Calculated properties

## K₂SnAs₂ (C2/c), point defect Bi(Sn), substituted fraction x = 1/6
WC results
net spin moment of the cell: 0.985 μB
largest spin moment on one atom: 0.069 μB